First-principles data

Formula; Space group; Theory; Remark; Average volume per atom [Å³ per atom]
ordered HfS1.5Se0.5; Pm, no. 6; r2SCAN+D3(BJ); -; 23.1
TiAl8; I4/mmm; LDA; -; 15.6
Sr-Mg-Rh compound SrMg2Rh; Cmcm, no. 63; SOGGA; -; 23.6
barium phosphide Ba2P; Fd-3m, no. 227; r2SCAN; -; 50.0
ScAgAl; P-62c; r2SCAN+D3(BJ)-ATM; -; 18.4
Zr-Ti-V-Mn compound ZrTi2V6Mn3; Immm, no. 71; r2SCAN; -; 13.7
Zr-Ti-Pd compound ZrTiPd; I4mm, no. 107; MACE-MPA-0 (machine-learned potential); -; 18.3
Zr-Sn compound Zr8Sn; I4/mmm, no. 139; r2SCAN; -; 22.9
Ba5SrPd4Cd4; C2/m; PET-OMat-S (machine-learned potential); -; 33.0
InAsS3Se; P1; PET-OMAD-S (machine-learned potential); -; 25.9
barium hafnium phosphide BaHfP2; C2/m, no. 12; PET-OMat-S (machine-learned potential); -; 24.7
Ag-Au-In compound AgAuIn4; I422, no. 97; HSE06; -; 22.5
Co-Pt-Ni-Al compound CoPtNiAl; R3m, no. 160; EAM (force field); doubtful: it relaxed to a cell whose proportions differ from the given one's by over 8%; 13.1
FeOs2RuAl8; Pm; r2SCAN; -; 13.8
NaScAs2O7; C2; MACE-MPA-0 (machine-learned potential); -; 13.7
LiTlCl4; C2/m; MACE-MPA-0+D3(BJ) (machine-learned potential); -; 24.4
AgGaOS; P21/c, no. 14; HSE06; -; 18.7
SiTe2; C2/c, no. 15; BEEF-vdW; -; 39.3
Mg4LaCePtCu; Amm2, no. 38; PET-OMat-S (machine-learned potential); -; 23.0
hafnium zirconium titanium nitride HfZr3Ti2N4; Cm, no. 8; r2SCAN; -; 13.4
CsRbK2PdPtTe4; P1, no. 1; MACE-MPA-0 (machine-learned potential); -; 36.3
lanthanum copper gallium germanide LaCu2GaGe; P4/nmm, no. 129; r2SCAN; -; 18.1
Pt-Ni-Al compound Pt2Ni5Al7; P2/m, no. 10; BEEF-vdW; -; 13.0
SrSnS2; Cm; r2SCAN; -; 26.9